Q: What does r2SCAN give for ScPd$_5$Sb [P4/mmm]?
A: The crystal density is 9.67 g/cm3, the formation energy with respect to competing phases is -17 meV per atom, the atomisation energy per atom is 4.58 eV per atom and the density of states at the Fermi energy is 0.21 per eV per atom.

Task: estimate the r2SCAN+rVV10 result for MgCd$_2$Te$_3$ [Cc].
Answer: crystal density 5.12 g/cm3, formation energy with respect to competing phases 2 meV per atom and atomisation energy per atom 2.68 eV per atom